1. Pd2Cu (#139), Zn incorporated on the Cu sublattice, 1-in-9 replacement: HSE06 (remark: doubtful) density of states within about 0.4 eV of the Fermi energy 0.496 states/eV per atom
2. Cu3AsS4 (#121), Ga incorporated on the Cu sublattice (site 1 of 2), 1-in-12 replacement: PBEsol density of states within about 0.4 eV of the Fermi energy 0.331 states/eV per atom
3. L21 HfNi2Sn, Ta incorporated on the Hf sublattice, 1-in-8 replacement: PBEsol (remark: doubtful) substitutional energy 1.1 eV
4. Sr4Zn4BiAs3F4 (#107): HSE06 volume 20 A^3/atom
5. Li, (0001) slab, approximately 15 Å thick, with Mg on the outermost Li sites: TASK density of states within about 0.2 eV of the Fermi energy 0.427 states/eV per atom
6. CaNi2Ga2 (#139), (100) surface plane, 6.1 Å thin film: r2SCAN density of states within about 0.2 eV of the Fermi energy 0.502 states/eV per atom
7. SnGe6Si9 (#6), P incorporated on the Si sublattice (site 1 of 9), 1-in-18 replacement: LDA computed E_gap (HOMO-LUMO) 0.000 eV
8. Rb3BiF6 (#146), neutral interstitial O, relative to the pure elements, supercell of 30 atoms: r2SCAN energy of formation 2.1 eV
9. Ca5Ga (#123): PBEsol elastic tensor component C33 28.81 GPa, elastic tensor component C44 19.16 GPa, isotropic Poisson ratio (VRH) 0.249, longitudinal wave speed cL in a polycrystal 4.361 km/s, aggregate shear-wave velocity VS 2.520 km/s, Debye temperature from elastic constants 255.4 K
10. TlCdSbCl6 (#149), (11-20) surface plane, 13.7 Å thin film: HSEsol electron affinity 3.2 eV
11. Cd4Zn3SeS6 (#5), two solute atoms far from each other: Stillinger-Weber (force field) pair binding energy (negative = bound) -0.087 eV
12. Sn4Ge5Si7 (#8), neutral Ge-on-Si antisite (site 3 of 7), 32-site supercell: vdW-DF3-opt1 density of states within about 0.4 eV of the Fermi energy 0.079 states/eV per atom
13. Ti5Nb2Au (#139), W incorporated on the Ti sublattice (next to 8 Ti), 1-in-20 replacement: rev-vdW-DF2 density of states within about 0.4 eV of the Fermi energy 1.426 states/eV per atom
14. Hf4AuGeN2 (#187), Ga incorporated on the Au sublattice, 1-in-4 replacement: r2SCAN (remark: doubtful) density of states within about 0.4 eV of the Fermi energy 0.356 states/eV per atom
15. WReSeS3, 2D slab: r2SCAN (remark: doubtful) work function 4.2 eV
16. HfZr3Co4Zn4 (#8): PBEsol density of states within about 0.4 eV of the Fermi energy 0.618 states/eV per atom, ZrCoZn–HfCoZn mixing energy (Cmcm endmembers as reference) 0.686 meV/atom
17. TiCoNi4Al4 (Cm): SevenNet-l3i5 (machine-learned potential) Hill-averaged shear modulus GH 40.69 GPa, Hill Young's modulus EH 112.6 GPa, isotropic Poisson ratio (VRH) 0.384, longitudinal wave speed cL in a polycrystal 5.926 km/s, aggregate shear-wave velocity VS 2.575 km/s, Debye temperature from elastic constants 376.5 K
18. SrPtIn (#198), (001) surface plane, 10.5 Å thin film: vdW-DF3-opt1 work function 3.8 eV
19. LaY5Bi6 (#12), Te incorporated on the Bi sublattice (site 2 of 2), 1-in-18 replacement: optB88-vdW (remark: doubtful: it includes the strain energy of another functional's geometry) substitutional energy -1.2 eV
20. Mg3Y2Co2 (#65), (100) surface plane, 5.6 Å thin film: HSE06 work function 3.5 eV
21. L12 CoPt3, Bi incorporated on the Pt sublattice, 1-in-24 replacement: PBEsol (remark: doubtful) substitutional energy 1.2 eV
22. Nb3TiC2Ge2 (#156): PBEsol (remark: without LO-TO splitting) top zone-centre optical mode 652 cm^-1
23. Co2Cu3Al2 (#12): r2SCAN ρ 7.404 g/cc, mean nearest-neighbour (NN) spacing 2.415 Å, avg. distance from Cu to its 12 NNs 2.578 Å
24. Pt3Al (#140): HSE03 density of states within about 0.4 eV of the Fermi energy 0.417 states/eV per atom
25. Gd2OS2 (#14), (010) surface plane, 10.4 Å thin film: HISS ionization potential 6.6 eV
26. Sr4Ag (#87), (001) surface plane, 8.1 Å thin film: HSE03 (remark: doubtful) density of states within about 0.2 eV of the Fermi energy 0.878 states/eV per atom
27. Sc2TeSe (P63/mmc), S substituting for Te, 1 in 8: PBEsol substitutional energy -0.9 eV
28. CaAg4Al6 (#187), Pd incorporated on the Ag sublattice (9-fold site), 1-in-12 replacement: PET-OMAD-S (machine-learned potential) substitutional energy -2.0 eV
29. Pd5Te (C2/m): PBEsol E_f -0.2 eV/atom
30. SnPtS2Se2, neutral S-on-Se antisite (next to 1 Pt and 2 Sn) in a sheet, 36-site supercell: HISS+SOC (remark: doubtful: the step to a band edge, which was taken from another method's bands, may not hold here) computed maximum gap around the Fermi energy 1.962 eV, computed E_gap (HOMO-LUMO) 1.962 eV
31. NaFeO6I (#149), (11-20) surface plane, 7.5 Å thin film: PBEsol surface formation energy 1.0 J/m^2
32. Cu2HgGeSe2Te2 (#42), (110) surface plane, 11.9 Å thin film: r2SCAN surface formation energy 0.4 J/m^2